r2SCAN predicts that HfZr4C5 in R-3m has a lowest principal value of ρe-ph at room temperature from the r2SCAN functional of 17.27 μΩ cm, a resistivity anisotropy ρ_max/ρ_min (r2SCAN) of 1.01, a phonon-limited resistivity at 77 K from the Ziman formula (r2SCAN) of 0.95 μΩ cm, a relative temperature coefficient of the electron-phonon resistivity, d(ln ρ)/dT, at room temperature of 0.505 % per K, a Drude momentum relaxation time at room temperature calculated with r²SCAN of 25.7 fs and a Drude plasma frequency calculated with r2SCAN of 3.31 eV.
r2SCAN gives Zr5TaN6 in C2/m a lowest principal value of ρe-ph at room temperature from the r2SCAN functional of 27.22 μΩ cm.
r2SCAN gives La5AlTe4 in I4/m a lowest principal value of ρe-ph at room temperature from the r2SCAN functional of 32.94 μΩ cm.
r2SCAN predicts that V2BC in Cmcm has a lowest principal value of ρe-ph at room temperature from the r2SCAN functional of 24.75 μΩ cm, a resistivity anisotropy ρ_max/ρ_min (r2SCAN) of 1.58, a phonon-limited resistivity at 77 K from the Ziman formula (r2SCAN) of 2.79 μΩ cm, a phonon-limited temperature coefficient of resistivity α (r2SCAN, 300 K) of 0.431 % per K, a Drude momentum relaxation time at room temperature calculated with r²SCAN of 8.5 fs and a Drude plasma frequency calculated with r2SCAN of 4.24 eV.
r2SCAN predicts that Cu2Se3 in Pmma has a lowest principal value of ρe-ph at room temperature from the r2SCAN functional of 53.09 μΩ cm.
r2SCAN predicts that La5Pt2Al3 in Cmcm has a lowest principal value of ρe-ph at room temperature from the r2SCAN functional of 172.86 μΩ cm.
r2SCAN gives BaRhCd in C2/m a lowest principal value of ρe-ph at room temperature from the r2SCAN functional of 39.84 μΩ cm.
r2SCAN predicts that Ho4BBr5 in C2/m has a lowest principal value of ρe-ph at room temperature from the r2SCAN functional of 40.24 μΩ cm.